DFT results

According to r²SCAN+rVV10, the (001) surface plane of NaGeSi₂BO₈ (P1̄) has a semilocal ionisation energy of 8.35 eV and a semilocal electron affinity of 3.27 eV.
At the r²SCAN level, the (0001) surface plane of Rb₁₄Si₄Te₃F₂₄ (R3) shows a semilocal ionisation energy of 3.41 eV and a semilocal electron affinity of 0.45 eV.
According to r²SCAN+rVV10, the (010) surface plane of NbO₂(NO₃) (C2/c) has a semilocal ionisation energy of 8.54 eV and a semilocal electron affinity of 6.61 eV.
At the r²SCAN+rVV10 level, the (001) surface plane of NiV₂MoO₉ (C2/m) shows a semilocal ionisation energy of 8.70 eV and a semilocal electron affinity of 7.04 eV.
At the r²SCAN+U+rVV10 level, the (0001) surface plane of Na₂Mo₃F₂₀ (P3̄) shows a semilocal ionisation energy of 10.56 eV and a semilocal electron affinity of 7.99 eV.
According to r²SCAN+rVV10, the (100) surface of CaSi2O5 (P21/c) (atoms: as cut) has a semilocal ionisation energy of 2.52 eV and a semilocal electron affinity of -3.14 eV.
According to r²SCAN+rVV10, the (110) surface of Li2CdSnS4 (C2221) has a semilocal ionisation energy of 6.78 eV and a semilocal electron affinity of 4.26 eV.
According to r²SCAN+rVV10, the (111̄) surface plane of GeSi₂O₆ (C2/c) (against: GaAs) has a semilocal ionisation energy of 8.63 eV and a semilocal electron affinity of 3.37 eV.
At the r²SCAN+rVV10 level, the (100) surface of TlAl7P8S32 (I-4) shows a semilocal ionisation energy of 6.98 eV and a semilocal electron affinity of 4.65 eV.
At the r²SCAN+rVV10 level, the (0001) surface of Ta4Mo2Re2O23 (R32) shows a semilocal ionisation energy of 9.09 eV and a semilocal electron affinity of 7.12 eV.
At the r²SCAN+rVV10 level, the (001) surface plane of Ba₁₀Zr₄TiS₂₀ (I4/m) (against: TiO2) shows a semilocal ionisation energy of 4.57 eV and a semilocal electron affinity of 3.87 eV.
At the r²SCAN+rVV10 level, the (001) surface plane of NaPrO₂ (I4₁/amd) (against: Si) (remark: 4f levels left out) shows a semilocal ionisation energy of 4.23 eV and a semilocal electron affinity of 0.33 eV.
At the r²SCAN+rVV10 level, the (001) surface plane of GaTi₂VO₈ (Pmma) shows a semilocal ionisation energy of 7.49 eV and a semilocal electron affinity of 5.73 eV.
At the r²SCAN+rVV10 level, the (100) surface of Li2CO3·H2O (P21/c) shows a semilocal ionisation energy of 4.05 eV and a semilocal electron affinity of -2.04 eV.
According to r²SCAN+rVV10, the (001) surface plane of BaSrCuScO₃Te (P4/nmm) has a semilocal ionisation energy of 1.87 eV and a semilocal electron affinity of 0.32 eV.
At the r²SCAN+rVV10 level, the (101̄) surface plane of Na₃BiO₄ (P2/c) (against: water) shows a semilocal ionisation energy of 5.60 eV and a semilocal electron affinity of 3.94 eV.